Computed values

| compound | symmetry | functional | net moment [μB/atom] |
|---|---|---|---|
| Ge1 Mn1 Nb1 | P-62m | r²SCAN | 0.0 |